DFT results

r2SCAN run on In5NP2As2 (R3m) finished: calculated density = 5.385 g/cm³, average nearest-neighbor distance = 2.461 Å, unit-cell parameter a = 4.111 Å, lattice parameter c = 50.56 Å, In-site bond distance averaged over the first neighbor shell = 2.515 Å
HSE06 run on Ba2SiSe2S2 (No. 11) finished: volume = 29.0 A^3/atom
r2SCAN run on HgPb7Se7Te (No. 156) finished: volume = 36.2 A^3/atom
SevenNet-0 (machine-learned potential) run on InPdF6 (No. 2) finished: Voigt–Reuss–Hill shear modulus = 14.32 GPa, E_VRH = 35.72 GPa, Poisson's ratio (Hill) = 0.247, polycrystalline longitudinal sound velocity = 2.978 km/s, polycrystalline transverse sound velocity = 1.726 km/s, elastic-constant Debye temperature TD = 234.0 K
OFR2 run on C9Si7 (No. 156) finished: theoretical energy band gap = 0.00 eV
vdW-DF-C09 run on PtTe (No. 166) finished: electronic density of states near the Fermi level (within about 0.2 eV) = 0.465 states/eV per atom, average Fermi velocity = 8.037 10⁵ m/s
PBEsol run on cesium hexabromotantalate(V) (No. 12) finished: bulk modulus K = 7 GPa
HSE06 run on Be3Ba3As2PH3 (No. 146) finished: volume = 17.9 A^3/atom
r2SCAN run on AgCuBa4O8 (No. 65) finished: volume = 15.5 A^3/atom
HSE06 run on Ga2MoNaF6 (No. 225) finished: theoretical energy band gap = 2.39 eV
HSE06+D3 run on Si2H4O2SSe (No. 7), at p = 1 GPa finished: unit-cell parameter a = 5.545 Å, unit cell dimension b = 6.083 Å, lattice parameter c = 8.388 Å, calculated density = 2.485 g/cm³, average nearest-neighbor distance = 1.580 Å, shortest Si nearest-neighbour distance = 1.460 Å
PBEsol run on PbMgS2 (P3m1) finished: formation energy = -0.83 eV atom⁻¹
r2SCAN run on y-YPS, ε_biax = +2% in the (001) plane, all other strains zero finished: average nearest-neighbor distance = 1.733 Å, shortest O nearest-neighbour distance = 1.616 Å, maximum first-shell O–neighbour separation r_max = 1.682 Å
LDA run on ordered Hf0.5Ti0.5ZrCoSi3 (No. 8) (remark: doubtful: it includes the strain energy of another functional's geometry) finished: formation energy = -0.49 eV atom⁻¹
PBEsol run on CsKCuBrCl6 (P42/mmc) finished: formation energy = -1.06 eV atom⁻¹
HSE06 run on scandium dodecaboride (No. 225) finished: electronic density of states near the Fermi level (within about 0.4 eV) = 0.068 states/eV per atom
r2SCAN run on ordered GeS1.5Te0.5, sheet, under an in-plane biaxial strain of +1.6% finished: work function Φ = 5.49 eV
revTPSS run on PtMo2S6 (No. 164), lattice parameters set to Zr2PtS6 values finished: electronic density of states near the Fermi level (within about 0.2 eV) = 0.555 states/eV per atom
PBE0 run on SbPSe4 (P-1) finished: theoretical energy band gap = 2.34 eV
r2SCAN run on GaTi2Si (No. 194) finished: calculated density = 4.675 g/cm³, average nearest-neighbor distance = 2.546 Å, unit-cell parameter a = 3.409 Å, lattice parameter c = 13.66 Å, mean distance between the titanium site and the 6 closest atoms = 2.610 Å
r2SCAN run on Tl4CdHgSi2Se8 (P-42m) finished: me* = 0.44 m_e
sX-LDA run on rock-salt baria (No. 225), under +4.5% shear between [001] and [110] (remark: doubtful) finished: me* = 0.48 m_e [expt.: unstrained BaO (phase not stated): electron mass 0.86 m_e (500 to 700 K, polaron, Hall mobility)]
r2SCAN run on Ca4AsSe2Cl (No. 139) finished: formation energy = -2.13 eV atom⁻¹
PBEsol run on Mg2SnF6 (No. 189) finished: me* = 0.59 m_e